Simulation summary

MgCd2Te3 in Cm, monoclinic (Imm2 atomic arrangement) was studied in HSE, where its density equals 5.032 g/cm³ and its mean distance to the nearest neighbour equals 2.810 Å.

Within r²SCAN, YBi in Pm-3m, cubic is found to have a density of 8.439 g/cm³, a mean distance to the nearest neighbour of 3.364 Å, a lattice constant a of 3.884 Å and a mean distance from the Bi site to its 8 nearest neighbours of 3.364 Å.

V3Co4Si in Pmmm was studied in r²SCAN, where its density equals 7.435 g/cm³, its mean distance to the nearest neighbour equals 2.448 Å, its lattice constant a equals 2.886 Å, its lattice constant b equals 4.019 Å, its lattice constant c equals 8.021 Å and its mean distance from the Co site to its first shell of neighbours equals 2.538 Å.

Within r²SCAN, Be4Zn2Se5Te in P3m1, trigonal is found to have a density of 4.773 g/cm³, a mean distance to the nearest neighbour of 2.292 Å, a lattice constant a of 3.823 Å, a lattice constant c of 18.95 Å and a mean distance from the Be site to its 4 nearest neighbours of 2.312 Å.